Ru(0001) (clean surface), reaction [C5H6O2]H* + Hf(NMe2)4 → [C5H6O2]Hf(NMe2)3* + HNMe2 (Hf(NMe2)4 = tetrakis(dimethylamido)hafnium) at a full inhibitor layer of acetylacetone (enol) (bound by Hacac → C5H7O2* + ½ H2; 2.5 per nm²), less one molecule per cell,, 1.57 nm² of surface per supercell; r²SCAN+rVV10 (remark: not checked against measurements; the separated products may be too high); reaction energy to the fully separated products, referenced to the separated reactants: -1.74 eV
SiH4(ads) → SiH3(ads) + H(ads) on Mo(110) at an O precoverage of 10.7 nm⁻², slab area 1.12 × 10⁻¹⁴ cm² per cell; rev-vdW-DF2 (remark: not checked against measurements; an adsorbed state may be short-lived; it may split as it lands; the layer rearranges into a lower form than its reference; the layer rearranges into a higher form than its reference, and a lower one may exist; the layer has a lower arrangement that the search missed); reaction energy with each species adsorbed separately: -1.04 eV
non-crystalline SiO2 with 4.1 surface OH groups per square nanometer, reaction O-[C2H6ClSi]* + MoCl5 → O-MoCl4* + [C2H6ClSi]Cl at a full inhibitor layer of dichlorodimethylsilane (bound by SiMe2Cl2 + H* → SiC2H6Cl* + HCl; 2.8 per nm²), less one molecule per cell,, 1.45 nm² of surface per supercell; rev-vdW-DF2//r²SCAN+rVV10 (remark: not checked against measurements; one patch of a glass that a learned potential made; the slab has a lower form); reaction energy with the products still adsorbed, referenced to the separated reactants: 0.29 eV; reaction energy to the fully separated products, referenced to the separated reactants: 0.05 eV